[DFT-HSE06] interstitial potassium near the interface between Si4O5N2 and Si(001), 0.3 Å into the Si from interface 2, bonded to 1 H + 2 N + 6 O at charge +1, bonded to 1 H + 2 N + 2 O + 2 Si at charge -1 (remark: one site in one model; its depth differs with its charge): total spin magnetisation in charge state +1 = 0.00 Bohr magnetons, shortest bond distance from the K atom, to a neighbouring O, charge state +1 = 2.475 Å, IAO partial charge on K (charge state +1) = 0.90 e
[DFT-r2SCAN] cubic ZrC (zirconium carbide) (space group #225), Re_i: Bader charge on Re = 0.79 e, magnetic moment on the Re atom = 0 Bohr magnetons, defect relaxation volume = 28.6 Å3, closest Re-C contact = 1.96 Å, closest Re-Zr contact = 2.51 Å
[ωB97M-V/SMD//B3LYP-D4] the first transition state in the aqueous cleavage of the Ti-N bond of Ti(OOH)(OH)2-NHTi(OH)3 (a cluster model of titanium nitride in peroxide) by HF2⁻, 3 further explicit waters, etchant at 1 mol/L, a path on which the metal first binds the new group; at this point: Ti-F forms: Wiberg bond index of the Ti–N bond to the leaving group = 0.53, IAO partial charge of the central Ti = 1.47 e, IAO charge on the leaving N = -0.93 e, Wiberg bond order of the Ti–F bond being formed = 0.07
[HSE06 on r2SCAN geometries] Zn2SnO4 (P4122) with Zr on 6.25% of the Zn sites (1.5×10²¹ cm⁻³), periodic array of neutral dopants, site beside 6 O, at the undoped r2SCAN lattice, site symmetry 2, no spin-orbit coupling (remark: not checked against measurements; another form is close in energy, and other methods may prefer it): Fermi level relative to the conduction band minimum in the rigid-band model of the undoped host with the same number of electrons = 1.938 eV, Fermi-level density of states N(EF) for the same number of electrons in rigid host bands = 3.4e+21 per eV per cm³
[DFT-HSE06] wurtzite zinc oxide (space group #186), Na_Zn–Cu_Zn pair, charge -1, spin 1/2, about Cs symmetry, nucleus: Zn with 4 O at 1.92 to 1.98 Å, 3.2 Å from the atom with the most spin, mean of 2 alike (remark: the isotropic part lacks core polarization): ⁶⁷Zn HFC tensor eigenvalue of least magnitude = -2.05 MHz, ⁶⁷Zn principal hyperfine coupling constant (intermediate in magnitude) = -2.14 MHz, ⁶⁷Zn principal hyperfine coupling constant (largest in magnitude) = -3.00 MHz
[r2SCAN molecular dynamics] initially bare Si(100), with buckled dimers (p(2×2)), then modified (added Br: 3.4 per nm²), recoil ejection of SiBr from the surface, kick along the outward normal to the group SiBr as a whole, which has 3 Si-Si bonds to the surface and whose Si lies 2.08 Å below the highest atom, 1.18 nm² cell at 0 K, one trajectory after a recoil of 17.28 eV: atomic-sphere magnetic moment of the SiBr group at t = 9.41 fs = 0.00 Bohr magnetons, atomic-sphere magnetic moment of the SiBr group at t = 19.28 fs = 0.00 Bohr magnetons, atomic-sphere magnetic moment of the SiBr group at t = 29.45 fs = 0.00 Bohr magnetons, atomic-sphere magnetic moment of the SiBr group at t = 40.01 fs = 0.27 Bohr magnetons, atomic-sphere magnetic moment of the SiBr group at t = 52.92 fs = 0.17 Bohr magnetons, atomic-sphere magnetic moment of the SiBr group at t = 64.63 fs = 0.20 Bohr magnetons
[G0W0@ωB97X-D3(BJ)//ωB97X-D3(BJ)] gaseous Al(NEtMe2), name: (ethyldimethylamine)aluminium (remark: not checked against measurements): binding energy of the occupied level numbered 13 from the HOMO, degenerate sets counted once = 16.4 eV, binding energy of the occupied level numbered 14 from the HOMO, degenerate sets counted once = 17.0 eV, binding energy of the occupied level numbered 15 from the HOMO, degenerate sets counted once = 17.3 eV, binding energy of the occupied level numbered 16 from the HOMO, degenerate sets counted once = 20.1 eV, binding energy of the occupied level numbered 17 from the HOMO, degenerate sets counted once = 22.0 eV, binding energy of the occupied level numbered 18 from the HOMO, degenerate sets counted once = 23.7 eV
[DFT-r2SCAN] a-In–Ga–Zn–O with cation ratio In:Ga:Zn = 1:3:6, 11 O atoms (those within 4 Å of the defect) at an O vacancy (charge +2; the missing O was bonded to 2 Ga and 1 Zn; nearest metals Ga at 1.6 Å, Ga at 2.0 Å, Zn at 2.4 Å, Ga at 3.3 Å and Zn at 3.3 Å) (remark: not checked against measurements; a learned potential made the glass; includes a lasting rearrangement of the glass; without the cell's charged background, about 0.2 eV higher per unit of positive charge): initial-state contribution to the mean oxygen 1s binding-energy shift from the same atoms in the absence of the defect = 0.39 eV
[HSE06 ΔSCF on r2SCAN+rVV10 geometries] OH-terminated m-HfO2(-111) (terminal OH: 2.3 nm⁻², bridging OH: 2.3 nm⁻²), surface O atom (bonded to 3 Hf, and to Si of the adsorbate; 0.9 Å below the adsorbate-free surface's top heavy atom) beside intact adsorbed SiH2(NEt2)2, coverage 0.57 per nm² (remark: its lab check passed, but had no case like this): O 1s binding energy (referenced to the vacuum level of the adsorbate-free surface, calibrated to one measured line) = 536.05 eV, XPS chemical shift of O 1s from the substrate component = 0.86 eV
[r2SCAN+rVV10] layered hexagonal (held flat) ZnO with Mn on 25% of the cation sites, stress-free, one quasi-random Zn36Mn12O48 cell (remark: not checked against measurements; an electronic state is unsure; a structure has almost no gap, so the k-mesh may be too coarse; sensitive to the k-mesh or electronic state): energy above the wurtzite phase = 79.8 meV per formula unit
[r2SCAN-D4//ωB97X-D3(BJ)] gas-phase dissociative ionization e⁻ + TiCl3(dmp) → TiCl2(dmp) + Cl⁺ + 2 e⁻, dmp: 3-dimethylaminopropyl (remark: not checked against measurements): thermochemical reaction threshold ΔE(0 K) = 16.95 eV
[RPBE//rev-vdW-DF2] breakup of surface-bound (CH3)2NNH2 into adsorbed N(CH3)2 and NH2 fragments on the (111) face of rhodium already carrying 9.9 CO per square nanometer, 1.01 nm² cell (remark: the surface itself rearranges; the layer rearranges into a higher form than its reference, and a lower one may exist; the saddle is mainly another motion than the bond's breaking; the reactant is unbound in this method, so this means little): transition-state energy relative to the adsorbed reactant = 1.50 eV
[PBEsol + Kubo-Greenwood] Ni72Al18O10 with an amorphous structure, melt-quenched, begun with parallel moments, atoms at rest, two spin channels in parallel (remark: this method missed its lab check on glasses; spin mixing could raise it; its elements have begun to separate, so it may depend on the cell's size; a learned potential made the glass): resistivity at 0 K = 105 μΩ cm
[DFT-r2SCAN] a-Ga-Zn-O (cation ratio Ga:Zn = 1:5), Zn atom (bonded to 4 O; 3.84 Å from the defect) (the lower in coupling of 2 such) at an O vacancy holding one H (charge -1; as H on metal; the missing O was bonded to 1 Ga and 2 Zn; nearest metals Ga at 1.5 Å, Zn at 1.5 Å, Zn at 1.9 Å, Zn at 3.1 Å and Zn at 3.2 Å) (remark: such values missed their lab check; a learned potential made the glass; it may ionize in a larger cell; metals trap two of the electrons, and in HSE06 such forms are almost never as stable as charge +1; the sign means little, as η is near 1): ⁶⁷Zn quadrupolar coupling constant C_Q = 21.0 MHz, asymmetry parameter of the nuclear quadrupole interaction = 0.91
[r2SCAN+rVV10] one Br atom on free-standing monolayer h-BN with a four-atom hole (one B and its three neighbours) (remark: r2SCAN+rVV10 missed the one such barrier measured; bonds of the sheet break open): permeation barrier across the sheet relative to the landing site = 1.54 eV, energy at the translocation transition state referenced to the gas-phase atom = -0.23 eV, energy relative to ½ Br2 at the transition state for passing through = 0.92 eV, penetration TS energy referenced to an adatom on the defect-free sheet = 0.29 eV
[r2SCAN ΔSCF] a-In-Ga-O (cation ratio In:Ga = 2:1), Ga atom (with a share of the trapped electrons; neighbours O at 1.91, 2.01, 2.09 and 2.29 Å; nearest metal Ga at 2.92 Å; 1.55 Å from the defect) at an O vacancy (charge 0; the missing O was bonded to 2 In and 2 Ga; nearest metals Ga at 1.6 Å, In at 2.1 Å, Ga at 2.2 Å, In at 2.4 Å and Ga at 3.4 Å) (remark: not checked against measurements; a learned potential made the glass; the structure isn't a minimum in HSE06): Ga 2p core-level binding energy shift relative to the Ga average in the defect-free film = -0.50 eV